r2SCAN on HSE06 geometries predicts that Cuᵢ in alpha-quartz silicon(IV) oxide in P3₂21 (charge 0, spin 1/2, about C2 symmetry, nucleus: O with 2 Si at 1.62 Å, 4.57 Å from the atom with the most spin, mean of 2 alike) (remark: this charge is never the stable one) has a quadrupole coupling eQVzz/h of ¹⁷O of -4.71 MHz and a net spin on the atom (in its Voronoi cell) of 0.007 electrons.

r2SCAN meta-GGA predicts that a single layer of SnS-type SnS (at -2% strain along the armchair axis with the other axis held, in a form with no polar shift, on the polar form's lattice) (remark: not checked against measurements) has an energy relative to the polar form of 166.47 meV per 4-atom cell.

DFT-LDA predicts that Mn at the (310)[001] Σ5 STGB of bcc Mo (sitting substitutionally on Mo positions, solute excess counted as 3.19 solute atoms per nm²) (remark: the functionals differ on the solute's moment) has a magnetic moment of the Mn solute of 1.41 μB.

DFT (PBEsol) gives the band of the Ge-H stretch of GeH3 bonded to Si (one mode per cell) at the reacting site after the step GeH4(g) → GeH3* + H* (at the two atoms of one dimer (bare Si and bare Si)) on clean Si0.75Ge0.25(001)-2×1 (2.4 nm² cell) (remark: not checked against measurements; the product may have lower forms; rough, from few k-points) an infrared intensity (per cell, summed over both in-plane directions) of 56 km/mol.